Calculated properties

In-Ga-Zn oxide (amorphous, 4:1:1 metal atomic ratio), O atom (bonded to 2 In, 1 Ga and 1 Zn; 2.36 Å from the defect) at interstitial H (charge -1; as H on metal; nearest metals In at 1.8 Å, In at 2.1 Å, Zn at 2.2 Å, Zn at 2.8 Å and Ga at 3.0 Å)
functional: DFT-r2SCAN
remark: not checked against measurements; a learned potential made the glass; the structure isn't a minimum in HSE06; usually not the lowest form at this charge; without the cell's charged background, about 0.2 eV higher per unit of positive charge; with the core hole its sign may differ
initial-state O 1s binding-energy shift (relative to its element's mean in the defect-free film): 0.14 eV
initial-state O 1s binding-energy shift (relative to the same atom without the defect): -0.03 eV

amorphous InGaZnO4, O atom (bonded to 1 In and 2 Ga; 2.46 Å from the defect) at an O vacancy holding one H (charge -1; as H on metal; the missing O was bonded to 1 In, 1 Ga and 1 Zn; nearest metals In at 1.9 Å, Ga at 2.1 Å, Zn at 2.1 Å, Ga at 2.8 Å and Ga at 3.2 Å)
functional: DFT-r2SCAN
remark: not checked against measurements; a learned potential made the glass; it may ionize in a larger cell; metals trap two of the electrons, and in HSE06 such forms are almost never as stable as charge +1; without the cell's charged background, about 0.2 eV higher per unit of positive charge; with the core hole its sign may differ
initial-state O 1s binding-energy shift (relative to its element's mean in the defect-free film): -0.18 eV
initial-state O 1s binding-energy shift (relative to the same atom without the defect): -0.04 eV

In-Ga-Zn oxide (amorphous, 10:1:1 metal atomic ratio), O atom (bonded to 2 In and 1 Zn; 1.83 Å from the defect) at interstitial H (charge -1; as a hydroxyl; nearest metals In at 2.5 Å, In at 2.8 Å, In at 2.8 Å, Ga at 2.8 Å and Zn at 2.9 Å)
functional: DFT-r2SCAN
remark: not checked against measurements; a learned potential made the glass; it may ionize in a larger cell; metals trap two of the electrons, and in HSE06 such forms are almost never as stable as charge +1; includes a lasting rearrangement of the glass; without the cell's charged background, about 0.2 eV higher per unit of positive charge; with the core hole its sign may differ
initial-state O 1s binding-energy shift (relative to its element's mean in the defect-free film): -0.04 eV
initial-state O 1s binding-energy shift (relative to the same atom without the defect): 0.19 eV

amorphous In-Ga-Zn oxide (In:Ga:Zn = 3:1:1), O atom (bonded to 3 In; 2.37 Å from the defect) at interstitial H (charge -1; as a hydroxyl; nearest metals Ga at 2.3 Å, In at 2.5 Å, In at 2.5 Å, In at 2.8 Å and Ga at 2.9 Å)
functional: DFT-r2SCAN
remark: not checked against measurements; a learned potential made the glass; it may ionize in a larger cell; metals trap two of the electrons, and in HSE06 such forms are almost never as stable as charge +1; includes a lasting rearrangement of the glass; without the cell's charged background, about 0.2 eV higher per unit of positive charge; with the core hole its sign may differ
initial-state O 1s binding-energy shift (relative to its element's mean in the defect-free film): -0.59 eV
initial-state O 1s binding-energy shift (relative to the same atom without the defect): -0.31 eV

amorphous In2O3, O atom (bonded to 4 In; to 3 In without the defect; 3.24 Å from the defect) at interstitial H (charge -1; as H on metal; nearest metals In at 1.9 Å, In at 1.9 Å, In at 2.7 Å, In at 2.7 Å and In at 3.4 Å)
functional: DFT-r2SCAN
remark: not checked against measurements; a learned potential made the glass; usually not the lowest form at this charge; includes a lasting rearrangement of the glass; without the cell's charged background, about 0.2 eV higher per unit of positive charge; with the core hole its sign may differ
initial-state O 1s binding-energy shift (relative to its element's mean in the defect-free film): -0.07 eV
initial-state O 1s binding-energy shift (relative to the same atom without the defect): 0.16 eV

In-Ga-Zn oxide (amorphous, 3:1:2 metal atomic ratio), O atom (bonded to 2 In and 1 Ga; 3.83 Å from the defect) at an O vacancy holding two H (charge 0; as two H on metals; the missing O was bonded to 1 In, 1 Ga and 2 Zn; nearest metals Zn at 1.9 Å, Ga at 1.9 Å, Zn at 2.2 Å, In at 2.8 Å and Ga at 3.4 Å)
functional: DFT-r2SCAN
remark: not checked against measurements; a learned potential made the glass; with the core hole its sign may differ
initial-state O 1s binding-energy shift (relative to its element's mean in the defect-free film): 0.41 eV
initial-state O 1s binding-energy shift (relative to the same atom without the defect): 0.07 eV

amorphous Ga-Zn oxide (Ga:Zn = 1:1), O atom (of a hydroxyl; neighbours Ga at 1.83 Å (which has 4 O), Zn at 2.00 Å (4 O); H at 1.035 Å; 1.04 Å from the defect) at interstitial H (charge +1; as a hydroxyl; nearest metals Ga at 2.3 Å, Zn at 2.3 Å, Ga at 2.4 Å, Ga at 2.6 Å and Zn at 2.8 Å)
functional: DFT-r2SCAN
remark: not checked against measurements; a learned potential made the glass; without the cell's charged background, about 0.2 eV higher per unit of positive charge; with the core hole its sign may differ
initial-state O 1s binding-energy shift (relative to its element's mean in the defect-free film): 0.51 eV
initial-state O 1s binding-energy shift (relative to the same atom without the defect): 1.28 eV

In-Ga-Zn oxide (amorphous, 4:2:3 metal atomic ratio), O atom (bonded to 1 In, 1 Ga and 1 Zn; 2.75 Å from the defect) at an O vacancy (charge +2; the missing O was bonded to 2 In, 1 Ga and 1 Zn; nearest metals Zn at 2.0 Å, In at 2.3 Å, In at 2.4 Å, Ga at 2.5 Å and Ga at 2.7 Å)
functional: DFT-r2SCAN
remark: not checked against measurements; a learned potential made the glass; without the cell's charged background, about 0.2 eV higher per unit of positive charge; with the core hole its sign may differ
initial-state O 1s binding-energy shift (relative to its element's mean in the defect-free film): 0.01 eV
initial-state O 1s binding-energy shift (relative to the same atom without the defect): 0.35 eV

In-Ga-Zn oxide (amorphous, 5:1:6 metal atomic ratio), O atom (bonded to 2 In and 2 Zn; 3.87 Å from the defect) at interstitial H (charge +1; as a hydroxyl; nearest metals Zn at 2.6 Å, In at 2.7 Å, In at 2.7 Å, In at 2.9 Å and Zn at 2.9 Å)
functional: DFT-r2SCAN
remark: not checked against measurements; a learned potential made the glass; without the cell's charged background, about 0.2 eV higher per unit of positive charge; with the core hole its sign may differ
initial-state O 1s binding-energy shift (relative to its element's mean in the defect-free film): 0.10 eV
initial-state O 1s binding-energy shift (relative to the same atom without the defect): 0.08 eV

In-Ga-Zn oxide (amorphous, 5:1:3 metal atomic ratio), O atom (bonded to 2 In and 2 Zn; 3.78 Å from the defect) at an O vacancy (charge 0; the missing O was bonded to 1 Ga and 2 Zn; nearest metals Ga at 1.6 Å, Zn at 1.7 Å, Zn at 1.7 Å, Zn at 3.0 Å and Zn at 3.2 Å)
functional: DFT-r2SCAN
remark: not checked against measurements; a learned potential made the glass; with the core hole its sign may differ
initial-state O 1s binding-energy shift (relative to its element's mean in the defect-free film): -0.22 eV
initial-state O 1s binding-energy shift (relative to the same atom without the defect): -0.03 eV

In-Ga-Zn oxide (amorphous, 3:2:1 metal atomic ratio), O atom (bonded to 1 In, 2 Ga and 1 Zn; 3.57 Å from the defect) at an O vacancy holding one H (charge -1; as H on metal; the missing O was bonded to 2 In and 2 Ga; nearest metals Ga at 2.0 Å, In at 2.1 Å, In at 2.2 Å, Ga at 2.2 Å and In at 3.5 Å)
functional: DFT-r2SCAN
remark: not checked against measurements; a learned potential made the glass; metals trap two of the electrons, and in HSE06 such forms are almost never as stable as charge +1; without the cell's charged background, about 0.2 eV higher per unit of positive charge; with the core hole its sign may differ
initial-state O 1s binding-energy shift (relative to its element's mean in the defect-free film): 0.45 eV
initial-state O 1s binding-energy shift (relative to the same atom without the defect): -0.07 eV

In-Ga-Zn oxide (amorphous, 1:3:2 metal atomic ratio), O atom (bonded to 1 In, 1 Ga and 1 Zn; 3.21 Å from the defect) (the higher in shift of 2 such) at an O vacancy (charge +2; the missing O was bonded to 2 Ga and 1 Zn; nearest metals Ga at 2.3 Å, Zn at 2.7 Å, Ga at 3.2 Å, Ga at 3.4 Å and Zn at 3.5 Å)
functional: DFT-r2SCAN
remark: not checked against measurements; a learned potential made the glass; without the cell's charged background, about 0.2 eV higher per unit of positive charge; with the core hole its sign may differ
initial-state O 1s binding-energy shift (relative to its element's mean in the defect-free film): 0.47 eV
initial-state O 1s binding-energy shift (relative to the same atom without the defect): 0.47 eV

In-Ga-Zn oxide (amorphous, 2:1:3 metal atomic ratio), O atom (bonded to 2 In and 2 Zn; 2.74 Å from the defect) at an O vacancy holding two H (charge 0; as two H on metals; the missing O was bonded to 1 In and 2 Zn; nearest metals Zn at 2.2 Å, In at 2.2 Å, Zn at 2.4 Å, In at 2.9 Å and Zn at 3.2 Å)
functional: DFT-r2SCAN
remark: not checked against measurements; a learned potential made the glass; with the core hole its sign may differ
initial-state O 1s binding-energy shift (relative to its element's mean in the defect-free film): -0.26 eV
initial-state O 1s binding-energy shift (relative to the same atom without the defect): 0.35 eV

amorphous In-Ga oxide (In:Ga = 1:5), O atom (bonded to 2 In and 1 Ga; 2.77 Å from the defect) at an O vacancy holding two H (charge 0; as two H on metals; the missing O was bonded to 1 In and 3 Ga; nearest metals Ga at 2.1 Å, Ga at 2.1 Å, In at 2.3 Å, Ga at 2.8 Å and In at 3.5 Å)
functional: DFT-r2SCAN
remark: not checked against measurements; a learned potential made the glass; with the core hole its sign may differ
initial-state O 1s binding-energy shift (relative to its element's mean in the defect-free film): -0.31 eV
initial-state O 1s binding-energy shift (relative to the same atom without the defect): 0.03 eV

amorphous oxide of In and Zn in the atomic ratio 1:5, O atom (bonded to 1 In and 2 Zn; 3.60 Å from the defect) at interstitial H (charge -1; as H on metal; nearest metals Zn at 1.6 Å, In at 2.1 Å, Zn at 2.6 Å, Zn at 3.2 Å and Zn at 3.2 Å)
functional: DFT-r2SCAN
remark: not checked against measurements; a learned potential made the glass; usually not the lowest form at this charge; without the cell's charged background, about 0.2 eV higher per unit of positive charge; with the core hole its sign may differ
initial-state O 1s binding-energy shift (relative to its element's mean in the defect-free film): -0.47 eV
initial-state O 1s binding-energy shift (relative to the same atom without the defect): -0.19 eV

amorphous In-Ga-Zn oxide (In:Ga:Zn = 1:1:2), O atom (bonded to 2 Ga and 1 Zn; 3.37 Å from the defect) at interstitial H (charge -1; as a hydroxyl; nearest metals Zn at 2.5 Å, In at 2.6 Å, Zn at 2.6 Å, Zn at 2.9 Å and Zn at 3.0 Å)
functional: DFT-r2SCAN
remark: not checked against measurements; a learned potential made the glass; it may ionize in a larger cell; metals trap two of the electrons, and in HSE06 such forms are almost never as stable as charge +1; includes a lasting rearrangement of the glass; without the cell's charged background, about 0.2 eV higher per unit of positive charge; with the core hole its sign may differ
initial-state O 1s binding-energy shift (relative to its element's mean in the defect-free film): 0.15 eV
initial-state O 1s binding-energy shift (relative to the same atom without the defect): 0.12 eV

amorphous oxide of Ga and Zn in the atomic ratio 1:2, O atom (bonded to 1 Ga and 3 Zn; 3.16 Å from the defect) at interstitial H (charge +1; as a hydroxyl; nearest metals Zn at 2.5 Å, Zn at 2.5 Å, Zn at 2.5 Å, Zn at 2.9 Å and Ga at 2.9 Å)
functional: DFT-r2SCAN
remark: not checked against measurements; a learned potential made the glass; without the cell's charged background, about 0.2 eV higher per unit of positive charge; with the core hole its sign may differ
initial-state O 1s binding-energy shift (relative to its element's mean in the defect-free film): 0.95 eV
initial-state O 1s binding-energy shift (relative to the same atom without the defect): 0.04 eV